First-principles data

formula & space group & system & theory & remark & isotropic hf interaction constant a of ⁶⁹Ga [MHz] & b(⁶⁹Ga) (axial hf term, A∥ = a + 2b) [MHz] \\
\hline
β-Ga2O3 & C2/m & Sr on Ga's site, charge +2, spin 3/2, on the Ga site with 6 O at a mean 2.00 Å, about Cs symmetry, nucleus: Ga with 4 O at 1.81 to 1.88 Å, 1.88 Å from the atom with the most spin, mean of 2 alike & PBEsol on HSE06 geometries & a lower, rearranged state exists; a state with opposed spins is lower; the ground state is unsure; the isotropic part lacks core polarization & -17.4 & 0.52 \\
GaN & - & substitutional Rh impurity at the Ga site (RhGa), charge -1, spin 3/2, about C3v symmetry, nucleus: Ga with 4 N at 1.93 to 1.95 Å, 6.38 Å from the atom with the most spin, mean of 6 alike & PBEsol on HSE06 geometries & the isotropic part lacks core polarization & 4.03 & 0.21 \\